Computed values

compound & case & method & remark & result \\
\hline
freestanding (11$\bar{2}$0)-oriented α-Al$_{2}$O$_{3}$ (corundum structure, R$\bar{3}$c) film 6 cation layers thick & indices w.r.t. 4.8×4.8×13.0 Å cell, O swapped for 2 F on both sides, 1× per side per 36 Å² & r2SCAN+rVV10 & not checked against measurements & ⟨d$_{M}$–F⟩ for surface μ_2-F 1.83 Å; mean Bader charge q$_{B}$ of μ_2-F at the surface -0.88 e; ⟨d$_{M}$–O⟩ for surface μ_3-O 1.84 Å; mean Bader charge q$_{B}$ of μ_3-O at the surface -1.64 e; ⟨d$_{M}$–O⟩ for surface μ_4-O 1.93 Å; mean Bader charge q$_{B}$ of μ_4-O at the surface -1.67 e \\
a free-standing (-101) film of 8 cation layers cut from monoclinic (P21/c) HfO2 & with 3 × (O replaced by 2 F) on each face per 35 Å² cell & r2SCAN+rVV10 & not checked against measurements & mean bond length of F bound to 2 cations (inside the film) 2.18 Å; mean Bader charge of F bound to 2 cations (inside the film) -0.78 e \\
a free-standing (101) film of 8 cation layers cut from polar orthorhombic (Pca21) ZrO2 & polar axis c, with 1 × (F⁻ added on the positive face and H⁺ added on the negative face) per 37 Å² cell & r2SCAN+rVV10 & not checked against measurements & average M–F_2c bond length on the positive polar face 2.25 Å; average Bader charge of 2-fold coordinated F on the positive polar surface -0.78 e; average M–O_2c bond length on the positive polar face 2.03 Å; average Bader charge of 2-fold coordinated O on the positive polar surface -1.27 e; average M–O_3c bond length on the positive polar face 2.17 Å; average Bader charge of 3-fold coordinated O on the positive polar surface -1.32 e \\
slab model of the orthorhombic Pca21 Hf$_{0.5}$Zr$_{0.5}$O$_{2}$ (001) surface (free-standing, 3 cation layers) & polarized along c, alternating planes of hafnium and zirconium, F⁻ attached to the positive face and fluorine substituted for oxygen on the negative face, 1 of each per 26 Å² & r2SCAN+rVV10 & not checked against measurements & average M–F_2c bond length on the positive polar face 2.25 Å; average Bader charge of 2-fold coordinated F on the positive polar surface -0.78 e; average M–O_2c bond length on the positive polar face 2.01 Å; average Bader charge of 2-fold coordinated O on the positive polar surface -1.29 e; average M–O_3c bond length on the positive polar face 2.15 Å; average Bader charge of 3-fold coordinated O on the positive polar surface -1.26 e \\
cubic MgO (100) slab model (rock salt, Fm-3m, 8 cation layers, no substrate) & 2×2 cell, with 2 × (O replaced by 2 F) on each face per 35 Å² cell & r2SCAN+rVV10 & not checked against measurements & ⟨d$_{M}$–F⟩ for surface μ_2-F 1.84 Å; mean Bader charge q$_{B}$ of μ_2-F at the surface -0.85 e; ⟨d$_{M}$–F⟩ for surface μ_4-F 2.08 Å; mean Bader charge q$_{B}$ of μ_4-F at the surface -0.91 e; ⟨d$_{M}$–O⟩ for surface μ_4-O 1.97 Å; mean Bader charge q$_{B}$ of μ_4-O at the surface -1.62 e \\